Calculated properties

Within r²SCAN, the (001) facet of Ba$_{2}$AuO$_{4}$ (I4/mmm, No. 139) (d$_{slab}$ = 12.9 Å) is found to have a mean nearest-neighbour (NN) spacing of 2.241 Å, a height difference between the highest and lowest nuclei in the film of 10.58 Å and a shortest interatomic distance of 2.031 Å.
Within r²SCAN, the (110) surface of PtNi5 (P4/mmm) (5.5 Å film) is found to have a mean nearest-neighbour (NN) spacing of 2.413 Å, a height difference between the highest and lowest nuclei in the film of 3.865 Å and a shortest interatomic distance of 2.366 Å.
Within GGA-PBEsol, the (100) facet of ZrTiSn (I4/mmm, No. 139) (d$_{slab}$ = 4.0 Å) is found to have a mean nearest-neighbour (NN) spacing of 2.785 Å, a height difference between the highest and lowest nuclei in the film of 2.881 Å and a shortest interatomic distance of 2.630 Å.
Within r²SCAN, the (100) facet of Ag$_{3}$Cu (P4/nmm, No. 129) (d$_{slab}$ = 5.7 Å) is found to have a mean nearest-neighbour (NN) spacing of 2.675 Å, a height difference between the highest and lowest nuclei in the film of 4.575 Å and a shortest interatomic distance of 2.447 Å.